Calculated properties

a free-standing (101) film of 8 cation layers cut from polar orthorhombic (Pca21) HfO2, polar axis c, with 1 × (F⁻ added on the positive face and O replaced by F on the negative face) per 36 Å² cell by HSE06 on r2SCAN+rVV10 geometries (remark: not checked against measurements; the k-mesh can miss a band edge) -> ionisation energy of the positively polarised face 7.66 eV, ionisation potential at the negatively polarised face 8.24 eV, P+ surface electron affinity 2.31 eV, electron affinity (negative polarization face) 2.89 eV, calculated VBM–CBM gap (counting any surface states) 5.35 eV